First-principles data

Within r²SCAN with spin–orbit coupling, Zr6MnBi2 (P-62m, #189) is found to have a m_orb(Mn) for M ∥ c of 0.001 Bohr magnetons and a μ_orb of Mn (spins ∥ b) of -0.006 Bohr magnetons.
TlCrTe2 (P-3m1, #164) was studied in r²SCAN with spin–orbit coupling, where its m_orb(Tl) for M ∥ c equals 0.014 Bohr magnetons, its m_orb(Cr) for M ∥ c equals 0.023 Bohr magnetons, its m_orb(Te) for M ∥ c equals 0.019 Bohr magnetons, its orbital magnetic moment of chromium with spins along the a axis equals 0.017 Bohr magnetons and its orbital magnetic moment of tellurium with spins along the a axis equals 0.016 Bohr magnetons.
MgCo (P4/nmm, #129) was studied in r²SCAN with spin–orbit coupling, where its m_orb(Co) for M ∥ c equals 0.070 Bohr magnetons.
Within r²SCAN with spin–orbit coupling, Zr2MnB2 (P4/mbm, #127) is found to have a m_orb(Zr) for M ∥ c of -0.011 Bohr magnetons, a m_orb(Mn) for M ∥ c of -0.008 Bohr magnetons, a Zr orbital moment for magnetization along [1 −1 0] of -0.011 Bohr magnetons and a Mn orbital moment for magnetization along [1 −1 0] of 0.002 Bohr magnetons.
ZrCoRhIn (F-43m, #216) was studied in r²SCAN with spin–orbit coupling, where its m_orb(Rh) for M ∥ c equals 0.020 Bohr magnetons and its orbital magnetic moment of rhodium with spins along the a axis equals 0.009 Bohr magnetons.
CrMnSb2 (P-3m1, #164) was studied in r²SCAN with spin–orbit coupling, where its m_orb(Cr) for M ∥ c equals -0.009 Bohr magnetons, its m_orb(Mn) for M ∥ c equals 0.028 Bohr magnetons, its m_orb(Sb) for M ∥ c equals 0.012 Bohr magnetons, its orbital magnetic moment of chromium with spins along the a axis equals -0.001 Bohr magnetons, its orbital magnetic moment of manganese with spins along the a axis equals 0.039 Bohr magnetons and its orbital magnetic moment of antimony with spins along the a axis equals 0.012 Bohr magnetons.
FeRu6P4 (P-6m2, #187) was studied in r²SCAN with spin–orbit coupling, where its m_orb(Fe) for M ∥ c equals 0.047 Bohr magnetons and its orbital magnetic moment of iron with spins along the a axis equals 0.068 Bohr magnetons.
Within r²SCAN with spin–orbit coupling, MnN (F-43m) is found to have a Mn orbital moment for magnetization along [1 −1 1] of -0.012 Bohr magnetons, a N orbital moment for magnetization along [1 −1 1] of -0.005 Bohr magnetons and a Mn orbital moment for magnetization along [110] of -0.005 Bohr magnetons.
CaCo2AsN (Cmcm, #63) was studied in r²SCAN with spin–orbit coupling, where its orbital magnetic moment of cobalt with spins along the a axis equals 0.070 Bohr magnetons.
Within r²SCAN with spin–orbit coupling, Eu(OH)I (C2/m, #12) is found to have a mL(Eu) with the spin axis along [1 0 0.82] of -0.012 Bohr magnetons, a mL(I) with the spin axis along [1 0 0.82] of 0.003 Bohr magnetons and a μ_orb of Eu (spins ∥ b) of -0.008 Bohr magnetons.
Within r²SCAN with spin–orbit coupling, MnGe2Cl6 (C2/m, #12) is found to have a mL(Mn) with the spin axis along [1 −0.09 0.27] of 0.006 Bohr magnetons and a mL(Mn) with the spin axis along [−0.13 0.01 1] of 0.004 Bohr magnetons.
Pt2NiIn (P4/mmm, #123) was studied in r²SCAN with spin–orbit coupling, where its m_orb(Pt) for M ∥ c equals 0.031 Bohr magnetons and its orbital magnetic moment of nickel with spins along the a axis equals 0.004 Bohr magnetons.